Calculated properties

With B2GP-PLYP-D3(BJ)//ωB97X-D3(BJ), we obtain for the gas-phase dissociation CF3CF=CH2 → CF3 + CH2=CF (parent molecule: 2,3,3,3-tetrafluoropropene) (remark: not checked against measurements) a bond dissociation energy at 0 K of 4.50 eV.